First-principles data

| formula | system | theory | remark | lower bound on the transition state's imaginary frequency [cm-1] |
|---|---|---|---|---|
| α-cristobalite SiO2(101) with 4.9 single silanols per nm² | reaction O-SiH2I* + OH → O-SiHI* + H2O (hydrogen abstraction by a radical; following O-H* + SiH2I2 → O-SiH2I* + HI; the grafted Si is bonded to one O of the surface), 1.63 nm² cell | r²SCAN+rVV10 | the saddle may be that of another motion; so low a frequency is only rough | 149 |